Computed values

reaction WF$_5$Cl(g) + e⁻ → WF$_4$Cl⁺(g) + F⁻(g) + e⁻
functional: PBE0-D3(BJ)//ωB97X-D3(BJ)
remark: not checked against measurements
thermochemical onset at 0 K: 10.18 eV

CH$_2$CH* + O* → C$_2$H$_2$* + OH* on Mo(110)
functional: rev-vdW-DF2
remark: a lower path, on which other bonds change too, may exist
carbon-hydrogen distance in the activated complex (bond being broken): 1.61 Å
H···O distance in the TS geometry (bond making): 1.39 Å
rigid-slab imaginary frequency at the first-order saddle point, given as a positive number: 1485 cm⁻¹
net QTAIM charge on the adsorbate in the transition state: -1.95 e
ZPE correction to E$_a$,fwd: -0.12 eV

InGaZnO$_4$ with an amorphous structure, Zn atom (bonded to 4 O and 1 H; to 4 O without the defect; 1.90 Å from the defect) at an O vacancy holding one H (charge -1; as H on metal; the missing O was bonded to 1 In and 3 Zn; nearest metals In at 1.4 Å, Zn at 2.2 Å, Zn at 2.4 Å, Zn at 3.0 Å and In at 3.2 Å)
functional: LAK on r2SCAN geometries
remark: such values missed their lab check; a learned potential made the glass; metals trap two of the electrons, and in HSE06 such forms are almost never as stable as charge +1; includes a lasting rearrangement of the glass
⁶⁷Zn quadrupolar coupling constant C_Q: -12.1 MHz

PtAl in #198, freestanding nanowire (growth direction [110], diameter 1.5 nm), 84 atoms/cell, cell formula Al$_{42}$Pt$_{42}$, 300 K, I ∥ wire axis
functional: RPBE on rescaled r2SCAN geometries
remark: not checked against measurements; functionals differ widely on its moments; the k-mesh may miscount a channel
ballistic quantum conductance at ΔE$_F$ = -0.2 eV: 4.34 G₀
ballistic quantum conductance at ΔE$_F$ = -0.1 eV: 3.91 G₀
ballistic quantum conductance at ΔE$_F$ = +0.1 eV: 4.22 G₀
ballistic quantum conductance at ΔE$_F$ = +0.2 eV: 3.29 G₀

substitutional Co on Ru sites at the Σ3 (112)[1$\bar{1}$0] STGB in CsCl-structured RuAl, solute coverage of 4.59 nm⁻²
functional: PBEsol + Landauer transport
remark: the same calculation in r2SCAN missed its lab check on pure metals' clean boundaries; the solute changed the boundary's structure; what a magnetic solute adds depends strongly on the functional; may not be converged
spin-up resistance-area product: 2.60 fΩ m²
AR_↓: 1.77 fΩ m²

diamond cubic silicon, In$_{\mathrm{Si}}$-O$_{\mathrm{i}}$ pair, charge 0, spin 1/2, about Cs symmetry, nucleus: Si with 3 Si at 2.32 to 2.35 Å and 1 In at 2.53 Å, 3.79 Å from the atom with the most spin
functional: r2SCAN on HSE06 geometries
∫(ρ↑ − ρ↓) dV over the atom's Voronoi cell: 0.122 electrons

wurtzite GaN in P63mc, Sb on Ga's site, charge +2, no free-carrier scattering, 1e20 defects/cm³
functional: PBEsol (partly with r2SCAN force constants) + T-matrix and Boltzmann transport
remark: the same calculation in r2SCAN missed its lab check on dopants that give free carriers; the defect's scattering is probably a little low
avg. phonon-defect relaxation rate 1/τ$_{def}$ (f = 1 THz): 0.041 ns⁻¹
avg. phonon-defect relaxation rate 1/τ$_{def}$ (f = 1.5 THz): 0.24 ns⁻¹
avg. phonon-defect relaxation rate 1/τ$_{def}$ (f = 2 THz): 0.91 ns⁻¹
avg. phonon-defect relaxation rate 1/τ$_{def}$ (f = 3 THz): 8.7 ns⁻¹
avg. phonon-defect relaxation rate 1/τ$_{def}$ (f = 4 THz): 59 ns⁻¹
avg. phonon-defect relaxation rate 1/τ$_{def}$ (f = 6 THz): 33 ns⁻¹

Ti in P63/mmc, Co migration by the vacancy mechanism, on Ti's site, paired with a vacancy of Ti
functional: RPBE on r2SCAN geometries
remark: the same calculation in r2SCAN missed its lab check on differences between solutes; a lower path may be missing
activation energy of diffusion with equilibrium vacancies: 2.63 eV
extrinsic diffusion activation energy (fixed vacancy concentration): 0.55 eV